Calculated properties

Crystal & Symmetry & Method & ρ [g/cm^3] & ΔE vs. competing phases [meV atom⁻¹] & Cohesive energy [eV/atom] & Density of states at the Fermi energy [per eV per atom] \\
\hline
Ti$_2$AsSe & P6$_3$/mmc & r2SCAN+rVV10 & 5.89 & 48 & 5.04 & 0.56 \\